Computed values

We ran rVV10 on MoSSe (space group P3m1) and found that its density is 5.819 g/cm³, its mean distance to the nearest neighbour is 2.495 Å, its lattice constant a is 3.294 Å, its lattice constant c is 6.286 Å and its mean distance from the Mo site to its 6 nearest neighbours is 2.522 Å.

When HfN (space group F-43m) is calculated with DFT-PBEsol, the density is 11.13 g/cm³, the mean distance to the nearest neighbour is 2.105 Å, the lattice constant a is 4.861 Å and the shortest distance from Hf to another atom is 2.105 Å. When HfN (Fm-3m) is measured, the density is 14 g/cm³.

When ordered LiIn0.5Al0.5 (space group Fm-3m) is calculated with DFT-PBE, the density is 3.688 g/cm³, the mean distance to the nearest neighbour is 2.834 Å, the lattice constant a is 6.545 Å and the mean distance from the In site to its 8 nearest neighbours is 2.834 Å.

We ran PBE+D3(BJ) on VMoSe2Te2 (space group P3m1) and found that its density is 7.126 g/cm³, its mean distance to the nearest neighbour is 2.570 Å, its lattice constant a is 3.398 Å, its lattice constant c is 13.05 Å and its mean distance from the V site to its 6 nearest neighbours is 2.580 Å.